Formula & Space group & Functional & Remark & Energy of mixing ΔE$_{mix}$ (reference states: HfZnIn$_{2}$ and LaZnIn$_{2}$, both in space group P4/mmm) [meV/atom] \\
\hline
In$_{6}$Zn$_{3}$Hf$_{2}$La & C2/m, #12 & r²SCAN+D3(BJ)-ATM+SOC & doubtful & 14.14 \\